DFT results

According to HSE06 on r2SCAN geometries, an In atom (bonded to 5 O; 3.65 Å from the defect) at an O vacancy holding one H (charge -1; as H on metal; the missing O was bonded to 2 In and 2 Zn; nearest metals Zn at 2.1 Å, In at 2.2 Å, In at 2.3 Å, Zn at 2.3 Å and Ga at 3.4 Å) in amorphous InGaZnO4 of low density (5.24 g/cm³) (remark: such values missed their lab check, which had only other elements; a learned potential made the glass; it may ionize in a larger cell; metals trap two of the electrons, and in HSE06 such forms are almost never as stable as charge +1; the sign means little, as η is near 1) has a ¹¹⁵In NQCC (C_Q) of 198 MHz.